Simulation summary

PBEsol predicts that CuNiS2Se2 [P2/m, #10] has a theoretical band gap of 0.0 eV. PBE gives BiIMnSe2 [C2/m, #12] a largest spin moment on one atom of 4.169 μB. PBEsol+D3(BJ) predicts that AlB6InN8 [Cm, #8] (remark: doubtful) has a hole mass (harmonic mean over directions) of 0.858 m_e. r2SCAN gives neutral Vac_Li in FLi [Fm-3m, #225] (54-site supercell) a net spin moment of the cell of 1 μB and a largest spin moment on one atom of 0.090 μB. PET-OMAD-S (machine-learned potential) gives Al4AsN3 [Pm-3m, #221] a volume of 11 Å³ per atom. PBEsol gives AlBGaInP4 [Pm, #6] a volume of 19 Å³ per atom. rev-vdW-DF2 predicts that In_Mo in MoNbSe4 [P-6m2, #187] (on 1 of 4 sublattice sites) has a substitution energy of 3.9 eV. PBEsol predicts that neutral Vac_Ti (site 2 of 3) in ordered Zr0.25Ti0.75O2 [Pm, #6] (24-site supercell) (remark: doubtful: differences from other cells or methods may come from unequal k-meshes, smearings or other settings) has a largest spin moment on one atom of 0.578 μB.